Computed values

trigonal nickel ditelluride (0001) on cubic zinc sulfide (111)A by r²SCAN+rVV10 => closest atomic contact across the interface 2.90 Å, interface dipole potential step ΔV -0.372 eV
Fm-3m NaBr(100) on Pnma Sr2Si(001) by r²SCAN+rVV10 => work per unit area to separate the interface into two free surfaces 0.456 J/m², closest atomic contact across the interface 3.02 Å, interface dipole potential step ΔV -0.204 eV
cubic strontium fluoride (110) on tetragonal bismuth oxyselenide (103), coincidence cell 2 by r²SCAN+rVV10 with HSE06 band edges => valence band lineup (film measured from the substrate) -4.24 eV, conduction band lineup (film measured from the substrate) 3.89 eV
Fm-3m BaF2(111) on I41/a CaWO4(001) by r²SCAN+rVV10 => work per unit area to separate the interface into two free surfaces 0.769 J/m², closest atomic contact across the interface 2.26 Å, interface dipole potential step ΔV -1.00 eV
hexagonal niobium nitride (101̄0) contact on rhombohedral NaTlO₂ (101̄4) by r²SCAN+rVV10 with HSE06 band edges (remark: this method failed a lab check: a barrier's change between two metals on one substrate) => n-type SBH -0.414 eV, p-type SBH 2.24 eV
Fm-3m BaS(100) on Fm-3m MgO(100) by r²SCAN+rVV10 with HSE06 band edges => valence band lineup (film measured from the substrate) 1.31 eV, conduction band lineup (film measured from the substrate) -2.32 eV
spinel zinc rhodium oxide (100) on orthorhombic zinc orthostannate (001) [spinel (100)] by r²SCAN+rVV10 with HSE06 band edges => valence band lineup (film measured from the substrate) 0.226 eV, conduction band lineup (film measured from the substrate) 0.344 eV
titanium disilicide (001) [Fddd] on cubic calcium oxide (100) by r²SCAN+rVV10 => closest atomic contact across the interface 2.01 Å, interface dipole potential step ΔV 2.38 eV
FeCo3Si8 (Pm-3m) by r2SCAN meta-GGA => E_f -0.32 eV atom⁻¹
TlPbBiMg₃In₂O₁₂ (#146) by r2SCAN meta-GGA => V/N 12.3 Å³/atom
cubic strontium fluoride (110) on orthorhombic antimony selenide (100) by r²SCAN+rVV10 with HSE06 band edges => valence band lineup (film measured from the substrate) -3.77 eV, conduction band lineup (film measured from the substrate) 3.96 eV
YMgIr (#189), (101̄0) face by r2SCAN meta-GGA => surface energy 1.31 J/m²
hexagonal titanium (101̄0) on rhombohedral copper aluminum oxide (011̄2) by r²SCAN+rVV10 (remark: this method failed a lab check: work of separation) => work per unit area to separate the interface into two free surfaces 2.44 J/m²
AlB2-type yttrium disilicide (112̄0) on hexagonal molybdenum ditelluride (0001) by r²SCAN+rVV10 (remark: this method failed a lab check: work of separation) => work per unit area to separate the interface into two free surfaces 0.447 J/m²
titanium dioxide (112) [I4₁/amd] on rhombohedral NaInS₂ (101̄4) by r²SCAN+rVV10 => work per unit area to separate the interface into two free surfaces 0.785 J/m², closest atomic contact across the interface 2.20 Å, interface dipole potential step ΔV 0.902 eV
Ge0.9375Sn0.0625/GaAs0.5Sb0.5 on In0.325Ga0.675As(110) by HSE06 + spin-orbit coupling (remark: this method failed a lab check: barrier for electrons) => conduction band lineup (second layer measured from the first layer) 0.474 eV